First-principles data

diamond(111), with one H on each top C atom, after replacing 9.1 H per nm² by F, reaction H(surface) + 1/2 F2(g) → F(surface) + 1/2 H2(g), 0.88 nm² cell | RPBE//r2SCAN+rVV10 (remark: r2SCAN+rVV10 missed its lab check on metals) | mean energy of reaction for building up this coverage from zero -1.65 eV
Co(0001) (clean surface), C atom (bonded to 2 O and C) of intact adsorbed EtCOOH, adsorbate coverage of 1.19 per nm² | r2SCAN on r2SCAN+rVV10 geometries | Bader atomic charge q(C) in the electronic ground state 1.53 e | C Bader charge (core-hole state, incl. hole charge) 0.32 e | site-resolved C spin moment in the electronic ground state -0.02 Bohr magnetons | C local spin moment in the core-ionized state 0.34 Bohr magnetons | gain in QTAIM electron population of the adsorbate due to the core hole (exaggerates the charge transfer) 1.03
dimerized Si(100)-(2×1) with one terminal Si-F bond per dimer atom, etch step (*Si)2(*SiF)SiF + F(g) → (*Si)2SiF2 + *SiF• (F• breaking the Si-Si dimer bond; biaxially strained by -2%), 1.14 nm² supercell | r2SCAN+rVV10 | new Si-F bond length in the product 1.60 angstrom
c-BN:S (F-43m) with S_N on 3.12% of N sites, 2.7×10²¹ cm⁻³, non-SOC calculation, ordered array of neutral impurities, host at its undoped r2SCAN lattice constants | HSE06 on r2SCAN geometries (remark: this method missed its lab check) | Fermi energy referenced to the VBM 6.184 eV | electron optical effective mass 0.435 m0 | unscreened free-carrier plasma energy 2.90 eV
SiH4 on Si-terminated tetragonal WSi2(112) with 16.9 preadsorbed F atoms per nm², 1.24 nm² surface supercell | rev-vdW-DF2 (remark: the surface itself rearranges; the layer has a lower arrangement that the search missed; may include a further rebuilding of the surface) | d(Si–H) in the adsorbate 1.49 angstrom
Ir_Si in TaSi2(10-12) (Si termination, depth 4.2 Å) | BEEF-vdW on rescaled rev-vdW-DF2 geometries (remark: the same calculation in rev-vdW-DF2 missed its lab check on pure metals) | substitutional formation energy E_form (Ir supplied by solid iridium, Si removed to solid silicon) 1.26 eV
the gas-phase ligand exchange PtCl2(CO)2 + In(CH3)3 → Pt(CH3)Cl(CO)2 + In(CH3)2Cl | ωB97X-D3(BJ) | singlet TS entropy relative to isolated reactants (T = 298 K, p = 1 bar) -191.4 J/(mol K) | vibrational zero-point component of Δ‡H on the singlet PES referenced to the separated reactants 4.5 kJ/mol
4H-SiC (space group P63mc), S on C's site next to vanadium (V, which isn't a vacancy) on Si's site, 4H polytype, charge +1, spin 1, on the quasi-cubic site of C and the quasi-cubic site of Si, about C3v symmetry, nucleus: C with 4 Si at 1.93 to 1.95 Å and 1 V at 2.48 Å, 2.48 Å from the atom with the most spin | HSE06 | ¹³C Fermi contact term a -2.91 MHz | dipolar part of the ¹³C hyperfine interaction, (A∥ − A_iso)/2 0.28 MHz | Voronoi atomic spin population ρ 0.016 electrons | site-projected net spin of s character (PAW sphere) -0.001 electrons | p-projected spin magnetization within the atom's PAW sphere 0.005 electrons
amorphous InGaZnO_x (In/Ga/Zn molar ratio 3/1/1), In atom (bonded to 6 O; 3.67 Å from the defect) at an O vacancy with one H 2.7 Å away (charge -1; as H on metal; the missing O was bonded to 4 In; the metals nearest to the vacant site are In at 1.9 Å, In at 2.3 Å, In at 2.6 Å, In at 2.7 Å and In at 2.8 Å) | HSE06 on r2SCAN geometries (remark: such values missed their lab check, which had only other elements; a learned potential made the glass; it may ionize in a larger cell; metals trap two of the electrons, and in HSE06 such forms are almost never as stable as charge +1) | ¹¹⁵In NMR quadrupolar coupling parameter C_Q -224 MHz
ZnO:Na,In (4.17 and 4.17 cat%, respectively), layered hexagonal structure with the layers fixed flat, zero external stress, random alloy modelled by one Zn44Na2In2O48 SQS | r2SCAN+rVV10 (remark: not checked against measurements) | a 3.441 angstrom | c-axis lattice parameter 4.454 angstrom
gas-phase protolysis Ta(N(CH3)2)5 + N2H4 → Ta(N(CH3)2)4(NH2NH) + HN(CH3)2 | ωB97X-D3(BJ) | Δ_rS(298 K, 1 bar) 12.0 J/(mol K) | vibrational zero-point term in Δ_rH -0.2 kJ/mol
α-Al2O3 (0001) surface after substituting 2 Cl for O at 5.1 per square nanometre, starting from the bare surface, recoil ejection of AlCl from the surface, kick along the outward normal to the group fragment of 1 Al and 1 Cl as a whole with ligands that it shared with its neighbours, which has 2 Al-O, 2 Al-Cl and 1 Cl-Al bonds to the surface and whose Al lies 4.32 Å below the highest atom, 1.37 nm² cell at 0 K | r2SCAN molecular dynamics (remark: not checked against measurements; may be off, as the trajectory didn't conserve energy well; it passes close to another atom; the threshold for a recoil of one of its atoms alone could be quite different) | threshold kick energy for the Al to escape as AlCl3 9.71 eV
ferroelectric LN, interstitial B (B_i) | HSE06 (remark: a lower state may be missing; a less sure level; the host's gap is unsure; this method missed its lab check) | (3+/2+) charge transition level below the CBM 0.90 eV
monoclinic hafnium dioxide, Sn substitutional on Hf complexed with a C substitutional on O (Sn_Hf–C_O), at the O site with 4 Hf neighbors (average distance 2.20 Å), spin moment 2 μB in the 0 charge state and 1 μB in the -1 charge state, with the 0 charge state in a metastable structure | HSE06 (remark: one charge is never the lowest (negative U); the host also self-traps holes; such values missed their lab check) | photoluminescence linewidth at 0 K for recombination of a valence-band hole with the defect in charge state -1 0.49 eV
amorphous SiO2 with a surface OH density of 4.1 nm⁻², band of the O-H stretch of weakly hydrogen-bonded OH bonded to Si (one mode per cell) at the reacting site before the step O-H* + (O)2Hf(C5H5)(NMe2)* → (O)3Hf(C5H5)* + HNMe2 (earlier: HfCp(NMe2)3 binds at O-H and loses NMe2 as HNMe2, then the grafted group loses NMe2 as HNMe2 to another O-H), 1.5 nm² supercell | PBEsol (remark: not checked against measurements; one small patch, and a learned potential made the glass; rough, from few k-points) | absolute IR intensity A per cell (E ∥ surface, both directions summed) 320 km/mol
zinc-blende GeSi (space group No. 216), interstitial Au (Au_i), ordered model, q = +1, n_def = 1×10²⁰ cm⁻³, without phonon-carrier scattering | r2SCAN + T-matrix and Boltzmann transport (remark: this method missed its lab check on dopants that give free carriers; may not be converged in the phonon mesh; the real, disordered material conducts heat much less well; rough, as an atom is too loosely held to be harmonic) | phonon thermal conductivity at 300 K including only the defect's force-constant perturbation and not its mass 52.9 W m⁻¹ K⁻¹